1. interstitial B in amorphous WSi2, starting positions at the largest voids, after relaxation, mean over sites: DFT-r2SCAN (remark: a learned potential made the glass) Bader partial charge of boron at the transition state of the lowest-activation-energy hop -1.51 e, VB(B) at the TS of the lowest-Ea hop 12.2 Å³, local magnetic moment of B at the transition state of the lowest-barrier jump 0 Bohr magnetons, minimum B–neighbour separation at the saddle point of the most facile hop 2.01 angstrom
2. reaction of gaseous SiH2(OCH3)2 with SiH4 to give two molecules of SiH3OCH3: PW6B95-D3(BJ)//ωB97X-D3(BJ) (remark: not checked against measurements; part of the path wasn't followed, so the barrier may be higher) singlet TS enthalpy at 298 K with respect to the isolated reactants 94.0 kJ mol⁻¹
3. gaseous Ru(C6H6)(chd), name: (benzene)(1,3-cyclohexadiene)ruthenium: G0W0@ωB97X-D3(BJ)//ωB97X-D3(BJ) (remark: not checked against measurements) BE of occupied level 19 (levels counted from the highest, degeneracies grouped) 16.4 eV, BE of occupied level 20 (levels counted from the highest, degeneracies grouped) 17.9 eV, BE of occupied level 21 (levels counted from the highest, degeneracies grouped) 18.8 eV, BE of occupied level 22 (levels counted from the highest, degeneracies grouped) 19.3 eV, BE of occupied level 23 (levels counted from the highest, degeneracies grouped) 20.0 eV, BE of occupied level 24 (levels counted from the highest, degeneracies grouped) 22.4 eV
4. NH2/NH3-terminated GaN(0001) (3:1, one ligand on every top Ga) after HF adsorption at 1.9 nm⁻², removal of one surface atom as NH3(g), 1.05 nm² supercell: RPBE//r2SCAN+rVV10 (remark: not checked against measurements; an upper bound; the polar slab has an unscreened field) removal energy of the most easily removed site found, with surface species providing any ligands 0.01 eV
5. amorphous multicomponent oxide with In, Ga and Zn cations in a mole ratio of 1:3:6, Zn atom (bonded to 5 O at 1.87 to 2.41 Å), pristine structure from quench run 8: LAK on r2SCAN geometries (remark: such values missed their lab check; a learned potential made the glass) C_Q(⁶⁷Zn) -30.9 MHz
6. amorphous GaF3, reaction Ga* + 3 F* + NH3(g) → Ga vacancy + GaF3(NH3)(g) at a top Ga atom (originally bonded to 5 F), 1.39 nm² cell: RPBE//r2SCAN+rVV10 (remark: not checked against measurements; one site of one small amorphous model) ΔE_rxn per atom removed (overall reaction) 0.38 eV
7. (0001) face of beta-Si3N4 carrying 6.0 OH sites and 6.0 NH sites per nm², band of the Si-O stretch of OH bonded to Si (3 modes per cell) at the reacting site after the step O-H* + Hf(NMe2)4 → O-Hf(NMe2)3* + HNMe2, 1.5 nm² surface cell: r2SCAN+rVV10 (remark: such values missed their lab check in r2SCAN+rVV10; the product may have lower forms) intensity-weighted band center in the harmonic approximation 911 cm⁻¹, harmonic wavenumber ν̃ of the deuterated analogue (D instead of H) 909 cm⁻¹
8. second transition state in the aqueous cleavage of the Si-O bond of Si(OH)-O at a corner of the cage Si4O6, whose other corners bear H (a cluster model of SiO2) by water (helped by H3PO4), 3 further explicit waters, etchant at 1 mol/L, associative path; at this point: Si-O breaks and 2 H transfers: ωB97M-V/SMD//B3LYP-D4 Wiberg bond index of the Si–O bond to the leaving group 0.36, intrinsic atomic orbital (IAO) charge on the Si center 1.88 e, charge of the departing O atom in the intrinsic atomic orbital basis -0.91 e